First-principles data

| formula | space group | case | functional | remark | result |
|---|---|---|---|---|---|
| Si2N2O glass | - | reaction Si-N + HCl → Si-Cl + H-N of one molecule with one Si-N bond, at one 1.73 Å bond picked for a low transition state, with the attacked Si bonded to 1 O and 3 N, and the leaving N to 3 Si at angles of 93° and 156° to the bond, with the molecule beside it, before it reacts | r²SCAN+rVV10 | a learned potential made the glass | net Bader charge of the silicon atom under attack 3.09 e; Bader effective charge of the departing N atom -2.30 e; q_Bader(Cl of the molecule) -0.39 e; net Bader charge on the transferring H 0.33 e |
| hydroxylated α-Al2O3(0001) surface with 15.3 bridging OH groups per nm² | - | band of the Al-O stretch of OH bonded to two Al (one mode per cell) at the reacting site after the step O-H* + RuCp2 → O-Ru(C5H5)* + CpH, lateral cell size 1.4 nm² | rev-vdW-DF2 | such values missed their lab check in r2SCAN+rVV10; the product may have lower forms; less sure, as it couples to atoms that were held | harmonic vibrational frequency 616 1/cm |
| the reaction CO2* → CO* + O* on Ni/Si-terminated NiSi(111) precovered with 8.6 CO per nm² | - | 1.16 nm² cell | r²SCAN+rVV10//rev-vdW-DF2 | the same calculation in rev-vdW-DF2 missed its lab check on clean surfaces' barriers; the layer rearranges into a higher form than its reference, and a lower one may exist; the surface itself rearranges | reverse reaction barrier with respect to separately adsorbed products 0.90 eV |
| low-density amorphous InGaZnO4 (4.75 g/cm³) | - | O atom (neighbours Zn at 1.82 Å (which has 3 O), In at 2.07 Å (6 O), In at 2.12 Å (5 O)), pristine structure from quench run 7, 1 eV line broadening, absolute energy scale set by the measured peak of ZnO | r²SCAN with a full core hole | such values missed their lab check; a learned potential made the glass | E_onset (O K-edge, σ = 0.25 Mb) 531.10 eV; absorption-weighted mean photon energy ⟨E⟩ at the O K edge from 528 to 548 eV 538.62 eV; position of the 1st of 4 absorption peaks at the O K edge 533.1 eV; energy of the 2nd of 4 peaks in the O K-edge XANES 536.7 eV; O K-edge absorption peak energy (3rd of 4 peaks) 538.7 eV; energy of the 4th of 4 peaks in the oxygen K-edge X-ray absorption spectrum 541.7 eV |
| zircon-type HfSiO4 | - | N–Al complex (N_O–Al_Si), minimum-energy configuration at every charge state | r2SCAN | not checked against measurements | relaxation volume in charge state +3 with the Fermi level at the valence band maximum 7.5 Å3; relaxation volume at charge +3, Fermi level at the bottom of the conduction band 19.4 Å3 |
| polar orthorhombic Hf0.5Zr0.5O2(001) thin film (space group Pca2_1) with silicon-terminated CoSi2(001) top and bottom electrodes shorted together | - | 8 cation planes thick, ordered alloy, fluorite-type CoSi2 strained to fit the film, abrupt single-domain model, polarization counted from cubic fluorite, with 1/2 H added for each outermost cation at its top interface, polarized toward the top interface, at the interface that the polarization points toward | r²SCAN+rVV10 | not checked against measurements; the electrode is strained by up to 5.1% | maximum height of the film's O atoms above its outermost cation plane 0.69 Å |
| monoclinic HfO2 | - | Li–C complex (Li_i–C_O), charge 0, spin 1/2, on the O site with 4 Hf at a mean 2.20 Å, about C1 symmetry, nucleus: O with 4 Hf at 2.15 to 2.22 Å, 2.71 Å from the atom with the most spin | PBEsol on HSE06 geometries | - | ¹⁷O A_iso -5.21 MHz; ¹⁷O anisotropic HFCC A_aniso (A∥ = A_iso + 2A_aniso) -4.37 MHz; ¹⁷O quadrupole coupling constant -0.62 MHz; site spin magnetisation (Voronoi-cell integration) 0.027 electrons |
| monoclinic ZrO2 | - | Y–F complex (Y_Zr–F_O), charge 0, on the O site with 3 Zr at 2.05 to 2.16 Å, atom: F with 2 Zr at 2.13 to 2.27 Å, 1 Y at 2.24 Å and 4 O at 2.51 to 2.76 Å, part of the defect | r²SCAN ΔSCF | such values missed their lab check, which had only other elements | F 1s XPS chemical shift vs. F on the O site (q = +1) -0.24 eV; initial-state F 1s binding-energy shift with respect to the F_O defect with charge +1 -0.32 eV; final-state contribution to the F 1s core-level shift relative to F on the O site in charge state +1 0.08 eV |
| free-standing TiO2(001) thin film (rutile, P42/mnm, 10 cation layers) | - | 2×2 in-plane cell, uptake of 4 HF per face per 84 Å² | r²SCAN+rVV10 | the same calculation in HSE06 missed its lab check; sensitive to the arrangement of H; the k-mesh can miss a band edge | average bulk-referenced IP of the two surfaces 7.52 eV |
| the reactant complex of the gas-phase oxidative addition Ru(CH3)Cp(CO) + CH3OH → RuH(CH3O)(CH3)Cp(CO) | - | singlet | ωB97X-D3(BJ) | - | O-H internuclear distance for the bond broken in going from reactants to products 0.97 Å; O-H Mayer bond order (bond broken by the reaction) 0.93; d(Ru–O) for the bond formed by the reaction 2.18 Å; MBO of the Ru–O bond that forms in the reaction 0.31; d(Ru–H) for the bond formed by the reaction 2.57 Å; MBO of the Ru–H bond that forms in the reaction 0.03 |
| zero-bias junction of FE HfO2(001) (Pca2_1) with Ti-terminated TiN(111) on both sides | - | 8 cation planes thick, rock-salt TiN strained to fit the film, abrupt single-domain model, polarization counted from cubic fluorite, with 1/2 O removed for each outermost cation at its top interface, at the bottom electrode | TASK on r²SCAN+rVV10 geometries | the same calculation in r2SCAN+rVV10 missed its lab check; electrons in the film probably pin an interface's barrier; includes any change in the interface's bonding | electron barrier with polarization pointing away from the electrode minus that with it pointing toward the electrode -0.27 eV |
| amorphous In-Ga oxide (In:Ga = 1:2) | - | O atom (bonded to 1 In and 2 Ga; 3.49 Å from the defect) at an O vacancy (charge 0; the missing O was bonded to 2 In and 2 Ga; nearest metals In at 1.8 Å, Ga at 2.1 Å, Ga at 2.1 Å, In at 2.6 Å and Ga at 3.3 Å) | HSE06 on r²SCAN geometries | such values missed their lab check; a learned potential made the glass | C_Q(¹⁷O) 4.79 MHz |
| Mg-Mo co-doped wurtzite GaN with 12.5% Mg and 4.17% Mo on the cation sites | - | unstressed, one Ga40Mg6Mo2N48 SQS, uniform polarity inversion across the flat-layer hexagonal state | LDA | not checked against measurements | ΔEsw (switching barrier) 321.9 meV per formula unit; energy difference between the reversed and initial states at fixed dopant positions 6.1 meV per formula unit; c-axis spontaneous polarization, half the polarization change on switching 132.2 μC/cm2 |
| BiSbTe3 | P2/m | Au interstitial (Au_i), atomically ordered alloy | HSE06 | a lower state may be missing; a further charge may be stable; this method missed its lab check | most positive thermodynamically stable charge state 1 e; lowest stable net charge 0.00 e |
| wurtzite AlN with In on 16.7% of the cation sites and Gd on 16.7% of the cation sites | - | stress-free, one quasi-random Al32In8Gd8N48 cell, lowest unconstrained path found for polarization reversal in 48 formula units | LDA | not checked against measurements | ΔEsw (switching barrier) 69.3 meV per formula unit |
| 4H-SiC | - | Sc–S complex (Sc_Si–S_C), 4H polytype, charge state +1, C_3v symmetry | PBEsol at r²SCAN's lattice | - | mean separation of the defect's sulfur atom from 3 neighbouring silicon atoms 2.173 Å |
| a-Al2O3 between two TaN(001) contacts | - | O atom (bonded to 3 Al at 1.81 to 1.99 Å and 1 Ta at 2.19 Å; 2.0 Å into the amorphous Al2O3 from the electrode's outer plane) in a stack | PBEsol ΔSCF on r²SCAN geometries | atoms' shifts narrowly missed their lab check; one small model of the interface; the stack has a lower, rebuilt form; the shift's zero is unsure by a few tenths of an eV | O 1s binding energy shift relative to the average in amorphous Al2O3 at 3 to 5.5 Å from the metal -0.29 eV; initial-state O 1s binding-energy shift, referenced to the average in the a-Al2O3 at 3–5.5 Å from the metal 0.12 eV; O 1s final-state shift vs. the mean BE in a-Al2O3 at 3–5.5 Å from the metal -0.41 eV |
| clean β-Ga2O3(010) slab | - | surface O atom (bonded to Ga, and to C of the adsorbate; 0.2 Å above the adsorbate-free surface's top heavy atom) beside intact adsorbed acetylacetone (enol), adsorbed at an areal density of 0.73/nm² | r²SCAN on r²SCAN+rVV10 geometries | the surface is metastable, as it has a lower form; at best metastable, as a reacted form is lower; a bond of the surface opens | O Bader charge (ground state) -1.21 e; net Bader charge of the core-ionized oxygen atom, core-hole charge included -0.73 e |
| gaseous ReO3(OH) | - | name: hydroxotrioxorhenium | binary-encounter-Bethe (BEB) theory on G0W0 levels//ωB97X-D3(BJ) | not checked against measurements | total ionization cross section at an incident electron energy of 15 eV 0.619 Å²; total ionization cross section at an incident electron energy of 20 eV 2.65 Å²; total ionization cross section at an incident electron energy of 30 eV 5.91 Å²; total ionization cross section at an incident electron energy of 50 eV 9.16 Å²; total ionization cross section at an incident electron energy of 70 eV 10.3 Å²; total ionization cross section at an incident electron energy of 100 eV 10.6 Å² |
| one Ag adatom on strained Mo(110) (εxx = εyy = +3%) | - | - | r²SCAN+rVV10 | - | adatom–Mo bond length (shortest) at the most stable site 2.73 Å; zad − z_top(clean) at the lowest-energy site 2.14 Å; Bader charge at the preferred adsorption site -0.28 e; abs(μ_spin) on the adatom (Hirshfeld, lowest site) 0.00 μ_B |
| amorphous oxide of In and Ga in the atomic ratio 3:1 | - | O atom (bonded to 1 In and 2 Ga; 3.34 Å from the defect) at interstitial H (charge -1; as H on metal; nearest metals Ga at 1.6 Å, Ga at 2.9 Å, In at 2.9 Å, In at 3.0 Å and Ga at 3.2 Å) | r2SCAN | such values missed their lab check; a learned potential made the glass; usually not the lowest form at this charge | C_Q(¹⁷O) 4.58 MHz; EFG tensor asymmetry 0.72 |
| amorphous multicomponent oxide with In, Ga and Zn cations in a mole ratio of 3:1:2 | - | Ga atom (neighbours O at 1.85, 1.86, 1.87 and 1.87 Å; nearest metal In at 3.03 Å; 4.89 Å from the defect) at an O vacancy holding one H (charge 0; as H on metal; the missing O was bonded to 2 In and 1 Ga; nearest metals Ga at 1.8 Å, In at 2.4 Å, In at 2.5 Å, Ga at 3.1 Å and Zn at 3.2 Å) | LAK on r²SCAN geometries | not checked against measurements; a learned potential made the glass; it may ionize in a larger cell; the isotropic part lacks core polarization; this form is never the stable one in HSE06 | isotropic ⁶⁹Ga hyperfine interaction A_iso 104 MHz; smallest-magnitude ⁶⁹Ga A-tensor principal value 100 MHz; intermediate-magnitude principal value of the ⁶⁹Ga hyperfine tensor 101 MHz; largest-magnitude principal value of the ⁶⁹Ga hyperfine tensor 111 MHz |
| protonolysis reaction PtF6 + CH3C(O)OH → Pt(CH3C(O)O)F5 + HF in the gas phase | - | - | ωB97X-D3(BJ) | - | entropy of activation along the spin-triplet route from free reactants at 298 K (1 bar standard state) -123.0 J/(mol K); vibrational zero-point energy of the triplet transition state relative to that of the isolated reactants -8.9 kJ/mol |
| cubic Sc2O3 | Ia-3 | O vacancy (V_O), total magnetization (μB): 0 for q = +2, 1 for q = +1 | HSE06 | from an extrapolated curve; such barriers missed their lab check, and real ones can be far lower | Eb,n (classical, CC diagram, q = +2 before capture) 0.32 eV |
| [WO2(C2HO4)(C2O4)(H2O)]⁻(aq) | - | octahedral, singlet, ligand bound by 3 carboxyl O, protonated at carboxyl O; ligand, in any protonation state: oxalate | ωB97M-V/SMD//B3LYP-D4 with 12 explicit outer waters | a species may have a lower form | Σq_IAO(outer H2O) -0.06 e |
| amorphous oxide of Ga and Zn in the atomic ratio 5:1 | - | O atom (neighbours Ga at 1.87 Å (which has 4 O), Ga at 1.91 Å (4 O), Ga at 1.93 Å (4 O); 1.81 Å from the defect) at an O vacancy (charge +2; the missing O was bonded to 2 Ga and 2 Zn; nearest metals Ga at 2.2 Å, Ga at 2.4 Å, Zn at 2.5 Å, Zn at 2.7 Å and Ga at 3.0 Å), broadening = 1 eV, energy calibrated to expt. ZnO peak | r²SCAN with half a core hole | not checked against measurements; a learned potential made the glass; includes a lasting rearrangement of the glass | O K-edge XAS peak cross-section (1st of 2 peaks) 1.26 Mb; O K-edge XAS intensity at the top of peak 2 of 2 (as a cross section) 1.14 Mb |
| BN | F-43m | Be on B's site next to a vacancy of B, in its lowest form at each charge | r2SCAN | the pair may not be bound; not checked against measurements | relaxation volume in charge state -1 with the Fermi level at the valence band maximum 4.1 Å3; relaxation volume at charge -1, Fermi level at the bottom of the conduction band 3.6 Å3; (dE_f/dε_∥)_min over orientations, (001) biaxial strain, tension positive, q = -1, EF = E_VBM -170 meV/%; (dE_f/dε_∥)_max over orientations, (001) biaxial strain, tension positive, q = -1, EF = E_VBM -136 meV/%; lowest slope of formation energy vs. tensile strain among defect orientations, uniaxial stress along [110], charge -1, Fermi level at the valence band maximum -86 meV/%; max ∂E_form/∂ε for [110] uniaxial stress, tension positive, maximum taken over orientations, charge state q = -1, εF = VBM -51 meV/% |
| amorphous oxide of In and Zn in the atomic ratio 1:3 | - | O atom (bonded to 2 In and 2 Zn at 1.96 to 2.30 Å), sample 5, generated by quenching, no defect introduced | r²SCAN with semicore states | such values missed their lab check; a learned potential made the glass | C_Q(¹⁷O) -1.92 MHz |
| PH3 adsorbed on β-Si3N4(0001) carrying 6.0 Cl atoms and 6.0 NH groups per square nanometre | - | molecularly adsorbed at 0.67 per nm² | r²SCAN+rVV10 | not checked against measurements | E_ads (negative for stable adsorption) -0.15 eV |
| Al3Ni2 | P-3m1 | W impurity, chemical-potential range limited by precipitation of the pure elements or by vacancies forming spontaneously, without other compounds as competing phases | optB86b-vdW on r²SCAN geometries | the same calculation in r2SCAN missed its lab check | equilibrium activation energy for diffusion by the Al vacancy mechanism, relative to its most stable site (Ni-rich limit) 2.78 eV; Q (V_Al mechanism, equilibrium, Al-rich, from the most stable site) 4.20 eV |
| a shorted capacitor of polar (Pca21) Hf0.5Zr0.5O2 (001) between O-ended IrO2(100) electrodes | - | 10 cation planes thick, ordered alloy, rutile IrO2 strained to fit the film, abrupt single-domain model, polarization counted from cubic fluorite | LDA on r²SCAN+rVV10 geometries | not checked against measurements; the film became distorted at an interface | out-of-plane internal field E_int in the film (positive if parallel to the polarization) -8.3 MV/cm |
| GaSb | F-43m | under [100] uniaxial tensile stress | r2SCAN | - | transverse strain perpendicular to the loading direction and to [010] at 30% tensile strain -5.8 %; transverse strain perpendicular to the loading direction and to [010] at 32.5% tensile strain -7.0 % |